r2SCAN meta-GGA predicts that monoclinic Mg2FeTi3N6 in C2/m, No. 12 has a bulk modulus of 231 GPa.

DFT (PBEsol) gives CaMg7O8 in Fm-3m a bulk modulus of 150 GPa.

r²SCAN+rVV10 gives the (010) surface of orthorhombic PtSbAs in Pbca, No. 61 a surface energy of 1.19 J m⁻².

r2SCAN meta-GGA gives cubic Fe15Rh8B6 in Fm-3m, No. 225 a magnetization M of 1.61 μB/atom.

r²SCAN+rVV10 gives monoclinic CaMg2Zn12GeF32 in C2, No. 5 an E_form of -2.83 eV/atom.

r²SCAN+rVV10 predicts that triclinic GdIn13Se21 in P1, No. 1 has a volume per atom of 26.7 Å³/atom.

HSE06 hybrid DFT predicts that Ca2Lu2O5 in R-3m has a computed minimum vertical gap between the valence and conduction bands of 5.15 eV.

r2SCAN meta-GGA gives the (110) surface of cubic ZrCu5 in F-43m, No. 216 a surface energy of 1.88 J m⁻².

r2SCAN meta-GGA predicts that CmN in Fm-3m has an E_form of -1.57 eV/atom.

HSE06 hybrid DFT predicts that triclinic SrCa(SO4)2 in P-1, No. 2 has a computed band gap of 7.99 eV.

RPBE gives the (100) surface of rock-salt ScP in Fm-3m, No. 225 an E_ads(H) from RPBE of 0.68 eV, a ΔE_CO* (RPBE) of -0.36 eV and a H adsorption energy minus CO adsorption energy (RPBE) of 1.04 eV.

HSE06 hybrid DFT predicts that monoclinic ScAlO3 in C2/m, No. 12 has a computed minimum vertical gap between the valence and conduction bands of 6.37 eV.

HSE06 with spin-orbit coupling gives orthorhombic K2CuBi in Cmcm, No. 63 a computed band gap of 1.10 eV.

r2SCAN meta-GGA gives orthorhombic Ti2WB5 in Cmcm, No. 63 a bulk modulus of 289 GPa.

r²SCAN+rVV10 gives the (110) surface of Ba12Ga3O4 in Im-3 a surface energy of 0.48 J m⁻².

r2SCAN meta-GGA predicts that the (100) surface of orthorhombic MgNb2Se4 in Pbcn, No. 60 has an ionization potential of 2.86 eV.